Calculated properties

We ran PBEsol on Cs3BrI2 (space group C2/m) (at 3 GPa) and found that its maximum distance from Br to its first-shell neighbors is 3.612 angstrom and its relative volume change is -13.86 %.

We ran r2SCAN+rVV10 on tetragonal Be3HgO4 (space group I-42m) and found that its Voigt–Reuss–Hill shear modulus is 80.78 GPa, its Hill-averaged Young's modulus is 211.3 GPa, its c11 is 279.7 GPa, its c12 is 148.4 GPa and its c13 is 144.1 GPa.